DFT results

1. Fe3Co (Cmmm), -3% uniaxial strain along [010]: SevenNet-l3i5 (machine-learned potential) energy relative to the unstrained cell 0.749 meV/atom, uniaxial stress, positive in tension 0.083 GPa
2. As2Ga2InSb (Imm2), biaxial ε_∥ = -1%, (001) plane: DFT (LDA) energy relative to the unstrained cell 1.539 meV/atom, mean in-plane stress, positive in tension -0.975 GPa
3. MgO4Zn3 (P3m1), uniaxially strained by -3% along [0001], zero transverse strain: DFT-PBE energy relative to the unstrained cell 6.019 meV/atom, uniaxial stress, positive in tension -4.919 GPa
4. N3NbTaZr (C2/c), uniaxial strain ∥ [001]: +0.5%: CHGNet 0.3.0 (machine-learned potential) energy relative to the unstrained cell 0.066 meV/atom, uniaxial stress, positive in tension 0.335 GPa
5. Nb2CrMnP2 (Pmn21), +4.5% shear strain between [100] and [010]: SevenNet-l3i5 (machine-learned potential) energy relative to the unstrained cell 10.63 meV/atom, shear stress 5.558 GPa
6. As2Ga2InP (P3m1), uniaxial strain ∥ [1-100]: -3.6%: DFT-PBE energy relative to the unstrained cell 8.990 meV/atom, uniaxial stress, positive in tension -3.281 GPa
7. rhombohedral BaTiO3 (R3m), +3% biaxial strain in the (0001) plane, other dimensions held: WC energy relative to the unstrained cell 23.31 meV/atom, mean in-plane stress, positive in tension 8.902 GPa
8. SnBi4Te7 (P-3m1), +3.6% biaxial strain in the (0001) plane: rev-vdW-DF2 energy relative to the unstrained cell 15.80 meV/atom, mean in-plane stress, positive in tension 1.976 GPa
9. Ba3Nb2O9Sr (P-3m1), biaxial ε_∥ = -1.5%, (0001) plane: DFT (LDA) energy relative to the unstrained cell 4.147 meV/atom, mean in-plane stress, positive in tension -3.014 GPa
10. InAsS4, sheet, +4% biaxial strain in its plane: MACE-MPA-0 (machine-learned potential) energy relative to the unstrained cell 22.41 meV/atom, mean in-plane stress, positive in tension 2.153 N/m
11. Si7Sn (Amm2), biaxial ε_∥ = +1%, (001) plane: CHGNet 0.3.0 (machine-learned potential) energy relative to the unstrained cell 0.791 meV/atom, mean in-plane stress, positive in tension 0.601 GPa
12. rocksalt HRb (Fm-3m), biaxial ε_∥ = -3%, (001) plane: MACE-MPA-0 (machine-learned potential) energy relative to the unstrained cell 6.834 meV/atom, mean in-plane stress, positive in tension -1.492 GPa
13. Cs3CuO (P63/mmc), -1% uniaxial strain along [1-100]: DFT-PBEsol energy relative to the unstrained cell 0.187 meV/atom
14. α-CuInSe2, shear strain of +2.25% between the [100] and [001] directions: DFT-PBEsol energy relative to the unstrained cell 1.204 meV/atom
15. HfO6Sr2Ti (Pmm2), (001) in-plane biaxial strain of +2.4%, no out-of-plane cell relaxation: SevenNet-0 (machine-learned potential) energy relative to the unstrained cell 17.18 meV/atom, mean in-plane stress, positive in tension 8.113 GPa
16. CaCH2O3Cl (C2/m), biaxial ε_∥ = -1.5%, (001) plane: DFT-PBEsol energy relative to the unstrained cell 2.785 meV/atom, mean in-plane stress, positive in tension -2.342 GPa